Computed values

1. Al1 Ga3 N2 P2 [#156], Se replacing N (next to 1 Al and 3 Ga), 1-in-8 replacement: r2SCAN unit-cell edge length a 3.607 Å, c-axis length 11.68 Å, doped-site bond distance d_avg, averaged over the 4 nearest neighbours 2.478 Å, change in cell volume per atom 5.969 %
2. Al2 Ga1 Sb3 [#3], In replacing Ga, 1-in-4 replacement: r2SCAN unit-cell edge length a 6.202 Å, lattice parameter b 6.201 Å, c-axis length 9.785 Å, doped-site bond distance d_avg, averaged over the 4 nearest neighbours 2.797 Å, change in cell volume per atom 1.639 %
3. Ge10 Mo4 W1 [#69], As replacing Ge (next to 5 Ge, 2 Mo and 3 W), 1-in-30 replacement: r2SCAN unit-cell edge length a 4.694 Å, lattice parameter b 8.204 Å, c-axis length 23.47 Å, doped-site bond distance d_avg, averaged over the 10 nearest neighbours 2.729 Å, change in cell volume per atom 0.168 %
4. Fe8 Pt1 Ti3 [#156]: r2SCAN (remark: doubtful) unit-cell edge length a 4.823 Å, c-axis length 7.834 Å
5. L21 MnCo2Si, As replacing Si, 1-in-8 replacement: r2SCAN unit-cell edge length a 5.602 Å, doped-site bond distance d_avg, averaged over the 8 nearest neighbours 2.440 Å, change in cell volume per atom 0.955 %
6. Cu2 Ni5 Ti1 [#139]: r2SCAN unit-cell edge length a 3.597 Å, c-axis length 13.79 Å
7. CdAl4As4Se [R3m], S substituting for As (site 1 of 4), 1 in 16: r2SCAN unit-cell edge length a 4.047 Å, c-axis length 50.17 Å, doped-site bond distance d_avg, averaged over the 4 nearest neighbours 2.513 Å, change in cell volume per atom -0.505 %
8. Ge3 Ru1 Sr1 [#107], Cu replacing Ru, 1-in-5 replacement: r2SCAN unit-cell edge length a 4.469 Å, c-axis length 10.13 Å, doped-site bond distance d_avg, averaged over the 5 nearest neighbours 2.503 Å, change in cell volume per atom -0.272 %
9. Al3 Co1 Mn2 [#123], Sn replacing Al (12-fold site), 1-in-12 replacement: PBEsol unit-cell edge length a 2.775 Å, c-axis length 9.754 Å, doped-site bond distance d_avg, averaged over the 12 nearest neighbours 2.707 Å, change in cell volume per atom 2.268 %
10. Al1 In6 N7 [#160], Ga replacing Al, 1-in-4 replacement: r2SCAN unit-cell edge length a 3.473 Å, c-axis length 59.85 Å, doped-site bond distance d_avg, averaged over the 4 nearest neighbours 2.075 Å, change in cell volume per atom 0.257 %
11. C1 N1 Sc4 Se2 [#10], Ti replacing Sc (next to 2 C and 1 N), 1-in-16 replacement: r2SCAN unit-cell edge length a 5.980 Å, lattice parameter b 3.450 Å, c-axis length 6.390 Å, doped-site bond distance d_avg, averaged over the 3 nearest neighbours 2.204 Å, change in cell volume per atom -1.036 %
12. Cs2NbOCl5 [I4mm]: r2SCAN unit-cell edge length a 7.138 Å, c-axis length 10.78 Å
13. modified-fluorite RuO2, Au replacing Ru, 1-in-16 replacement: r2SCAN unit-cell edge length a 4.855 Å, doped-site bond distance d_avg, averaged over the 6 nearest neighbours 2.113 Å, change in cell volume per atom 1.036 %
14. ZrIrP [Pnma], B substituting for P, 1 in 8: r2SCAN unit-cell edge length a 6.508 Å, lattice parameter b 3.811 Å, c-axis length 7.345 Å, doped-site bond distance d_avg, averaged over the 9 nearest neighbours 2.540 Å, change in cell volume per atom -1.272 %
15. alpha-GeSe [#62], Mn replacing Ge, 1-in-16 replacement: r2SCAN+rVV10 unit-cell edge length a 11.11 Å, lattice parameter b 3.815 Å, c-axis length 4.453 Å, doped-site bond distance d_avg, averaged over the 3 nearest neighbours 2.561 Å, change in cell volume per atom -0.829 %
16. C7 Ta4 Ti3 [#160], Hf replacing Ti (site 2 of 3), 11.1% Hf substitution: r2SCAN unit-cell edge length a 3.132 Å, c-axis length 53.56 Å, doped-site bond distance d_avg, averaged over the 6 nearest neighbours 2.249 Å, change in cell volume per atom 1.022 %